Computed values

At the hybrid DFT (HSE06) level, a germanium atom occupying a nitrogen lattice site (GeN) in α-GaN (charge +2, spin 3/2, about C3v symmetry, nucleus: Ga with 3 N at 1.90 Å and 1 Ge at 2.41 Å, 2.41 Å from the atom with the most spin) (remark: the isotropic part lacks core polarization) shows an isotropic ⁶⁹Ga hyperfine coupling a of -59.9 MHz and an axial ⁶⁹Ga hyperfine coupling b (A∥ = a + 2b) of 15.3 MHz.